First-principles data

Within ωB97M-V//ωB97X-D3(BJ), gaseous RuH(iPr-amd)(CO)2 (name: dicarbonyl(N,N'-diisopropylacetamidinato)hydridoruthenium) is found to have a Ru-centred 4d character of the orbital holding the additional electron in the structurally relaxed anion of 40 %, a C-centred 2p character of the orbital holding the additional electron in the structurally relaxed anion of 22 %, a C-centred 2s character of the orbital holding the additional electron in the structurally relaxed anion of 14 %, an O-centred 2p character of the orbital holding the additional electron in the structurally relaxed anion of 8 %, a weight of the relaxed anion's excess-electron orbital outside the span of the occupied free-atom shells of 11 % and a r.m.s. radius of the attached electron's orbital in the geometry-optimised anion of 1.9 Å.